Computed values

Calculations on Sn2PtSe6 (space group P-31m) with DFT-LDA (remark: doubtful: it relaxed to a cell whose proportions differ from the given one's by over 8%) yield an incompressibility of 48 GPa.
Calculations on LaYCrN4 (space group P21/m) with DFT (PBEsol) yield an incompressibility of 110 GPa.
Calculations on CaLaO4 (space group Cm) with MACE-MPA-0 (machine-learned potential) yield an incompressibility of 73 GPa.
Calculations on Y5Ru4Ni (space group P4/mmm) with DFT (PBEsol) yield an incompressibility of 118 GPa.
Calculations on CdHg5Te6 (space group P31m) with Stillinger-Weber (force field) yield an incompressibility of 42 GPa.
With DFT (PBEsol), we obtain for CoNi2B (space group Cmcm) an incompressibility of 248 GPa.
With MACE-MPA-0 (machine-learned potential), we obtain for NbNi4P2 (space group P42/mnm) an incompressibility of 200 GPa.
With PET-OMat-S (machine-learned potential), we obtain for Ba3Au3In6SiGe2 (space group Fmm2) an incompressibility of 49 GPa.